First-principles data

With r2SCAN, we obtain for a Zn atom (bonded to 4 O; 3.02 Å from the defect) at an O vacancy holding one H (charge +1; as H on metal; the missing O was bonded to 2 Ga and 2 Zn; nearest metals Zn at 1.8 Å, Zn at 2.0 Å, Ga at 2.5 Å, Zn at 3.0 Å and Ga at 3.0 Å) in amorphous Ga-Zn oxide (Ga:Zn = 1:1) (remark: such values missed their lab check; a learned potential made the glass) a ⁶⁷Zn C_Q of 24.8 MHz and a quadrupolar asymmetry parameter ηQ of 0.35. Calculations on a phosphorus–hydrogen defect pair (P_Si–Hᵢ) in hafnon (hafnium silicate) (charge 0, Cs symmetry, local vibrational mode: the 3rd highest of 6, a bend or wag of H across its bond to P) with PBEsol at r2SCAN's lattice (remark: may lie within the host's longitudinal optical band) yield a harmonic vibrational wavenumber of 1054 cm⁻¹. With r2SCAN, we obtain for Ru at the Σ13 (510)[001] STGB in bcc Mo (lowest-energy site, one solute atom per 0.76 nm²) a distance from the Ru solute to the nearest Mo atom of 2.52 Å, a net Bader charge of the Ru solute of -0.88 e and an atomic volume of the Ru solute (Voronoi) of 15.6 Å^3. Calculations on Ti-site-substituted BaTiO₃ in the perovskite structure (7 Sn per 8 f.u.) (one quasi-random cell, stress-free, space group Pm-3m, pseudocubic axes a ≤ b ≤ c, single domain at 0 K and fixed strain) with r2SCAN+rVV10 with PBEsol's Born charges and ε∞ (remark: not checked against measurements) yield an effective dielectric constant along the c axis over a ±1 MV/cm field range of 23.6, an induced polarisation along the c axis at 1 MV/cm of 2.00 μC cm⁻² and a c-axis energy storage density (ESD) at 1 MV/cm of 1.00 J/cm³.